DFT results

A Rh interstitial defect (Rh_i) in 4H-SiC in No. 186 (4H polytype, charge +2, spin 1/2, about Cs symmetry) was studied in DD-PBE0 on HSE06 geometries, where its integrated spin density summed over all C sites equals 0.30 electrons, its integrated spin density summed over all Rh sites equals 0.50 electrons and its integrated spin density summed over all Si sites equals 0.20 electrons.